compound & system & method & remark & core-level Co 2p3/2 binding energy (from the Fermi level, calibrated to one measured line) [eV] \\
\hline
bare Co(0001) & surface Co atom (bonded to H and 9 Co; level with the adsorbate-free surface's top heavy atom; one of 2 alike) beside reacted MeSH (split into CH3S (on Co) and H (on Co)), coverage 1.19 per nm² & RPBE ΔSCF on r2SCAN+rVV10 geometries & its lab check passed, but had no case like this; its calibration, in a metal, may not carry over; other products may be lower; about the mean of a spin-split line & 778.16 \\
CoSi₂(111) without adsorbates, its outer trilayer consisting of one Co plane between two Si planes & surface Co atom (bonded to 7 Si, and to Si of the adsorbate; 0.6 Å below the adsorbate-free surface's top heavy atom) beside intact adsorbed SiH2, adsorbed at a surface density of 0.91 × 10¹⁴ per cm² & PBEsol ΔSCF on r2SCAN+rVV10 geometries & its lab check passed, but had no case like this; its calibration, in a metal, may not carry over & 778.49 \\